First-principles data

| formula | space group | functional | computed band gap [eV] | experiment |
|---|---|---|---|---|
| rhombohedral zinc sulphide | R3m, No. 160 | HSE06 hybrid DFT | 3.44 | ZnS (β, F-43m): band gap 3.6 eV (0 K) |
| rhombohedral cesium palladium oxide CsPd2O3 | R-3m, No. 166 | HSE06 hybrid DFT | 2.07 | - |